Simulation summary

Q: What does rVV10 give for CoAsO4 [C2/m] (+1.2% biaxial strain in the (100) plane) (remark: without LO-TO splitting)?
A: The highest zone-center phonon frequency is 612 cm-1.

Task: estimate the PET-OMat-S (machine-learned potential) result for nickel germanide (Ni3Ge) [P63/mmc] (+2.4% [1-100] uniaxial strain, lateral dimensions fixed) (remark: without LO-TO splitting).
Answer: highest zone-center phonon frequency 282 cm-1

Task: estimate the MACE-MPA-0 (machine-learned potential) result for IrRh intermetallic [P-6m2] (remark: without LO-TO splitting).
Answer: highest zone-center phonon frequency 221 cm-1

Q: What does PET-OMat-S (machine-learned potential) give for lead tin oxide (Pb3SnO6) [R-3] (remark: without LO-TO splitting)?
A: The highest zone-center phonon frequency is 598 cm-1.

Q: What does r2SCAN give for Al4PAsSb2 [I-4] (remark: without LO-TO splitting)?
A: The highest zone-center phonon frequency is 398 cm-1.

Q: What does SevenNet-0 (machine-learned potential) give for PtZn2In intermetallic [I-4m2] (remark: without LO-TO splitting)?
A: The highest zone-center phonon frequency is 159 cm-1.

Task: estimate the rVV10 result for titanium gold chloride (TiAuCl6) [P-1] (using the ZrAuCl6 cell parameters) (remark: without LO-TO splitting).
Answer: highest zone-center phonon frequency 363 cm-1

Task: estimate the PET-MAD-S 1.6 (machine-learned potential) result for ordered In0.5Ga0.5Sb [P-4m2] (remark: without LO-TO splitting).
Answer: highest zone-center phonon frequency 212 cm-1